DFT results

Formula & Symmetry & Case & Functional & Enthalpy of formation [eV/atom] & experiment \\
\hline
Fe4N4Na & #1 & - & DFT (r2SCAN) & -0.15 & - \\
CaCoInSiV4 & #25 & - & DFT (r2SCAN) & -0.38 & - \\
O7Y2Zr2 & #1 & - & DFT (r2SCAN) & -3.80 & O7Y2Zr2 (Fm-3m): formation enthalpy -985.18 kcal/mol (298 K) \\
Nb2Fe & Pmmm & - & DFT (r2SCAN) & 0.07 & - \\
Au2ISb & #12 & - & r2SCAN+rVV10 & -0.03 & - \\
Mo2O5Zr & #1 & - & DFT (r2SCAN) & -2.49 & - \\
Ba2LiO6Tc & #225 & - & DFT (r2SCAN) & -2.41 & - \\
AuCuGeSe3 & #33 & - & r2SCAN+rVV10 & -0.15 & - \\
Al3CuO6 & #7 & - & DFT (r2SCAN) & -2.60 & - \\
Cr5Ge & #71 & - & DFT (r2SCAN) & 0.02 & - \\
GdO4Zr & #2 & - & DFT (r2SCAN) & -3.36 & - \\
2H-SnS2 & P-3m1 & - & r2SCAN+rVV10 & -0.52 & formation enthalpy -40 kcal/mol (berndtite) \\
Fe2PdSn & #156 & - & DFT (r2SCAN) & -0.19 & - \\
AgBi3Sn2 & #156 & - & r2SCAN+rVV10 & 0.06 & - \\
Mg2Se5Ti2 & #139 & - & r2SCAN+rVV10 & -1.27 & - \\
InTiN2 & P3 & - & DFT (r2SCAN) & -0.97 & - \\
LuGa3O6 & C2/c & - & r2SCAN+rVV10 & -2.58 & - \\
Be6NP3 & #1 & - & DFT (r2SCAN) & -0.46 & - \\
Y2MnBBi & Cmcm & - & r2SCAN+rVV10 & -0.60 & - \\
N4Nb2Ni & #12 & - & DFT (r2SCAN) & -0.72 & - \\
Nb4Mn2Be5Si & Amm2 & - & DFT (r2SCAN) & -0.27 & - \\
AlOs3Tc4 & #12 & - & DFT (r2SCAN) & -0.18 & - \\
Sc3GaN4 & Pmn21 & - & DFT (r2SCAN) & -1.66 & - \\
In2NiO4 & #74 & - & r2SCAN+U & -1.69 & - \\
Cd2Mg3O5 & #10 & - & DFT (r2SCAN) & -2.21 & - \\
Ca3TeSe2 & P21/m & - & DFT (r2SCAN) & -2.17 & - \\
Ga2O5Sn2 & #4 & - & r2SCAN+rVV10 & -1.81 & - \\
BeGeLi2O4 & #82 & - & DFT (r2SCAN) & -2.35 & - \\
layered CrLiO2 & #166 & - & r2SCAN+U & -2.41 & - \\
PdScAlTe5 & C2/m & no spin & r2SCAN+rVV10 & -0.73 & - \\
Ag2O3Sr2 & #2 & - & DFT (r2SCAN) & -1.62 & - \\
Cd4Na5O10Re & #12 & - & r2SCAN+rVV10 & -1.63 & - \\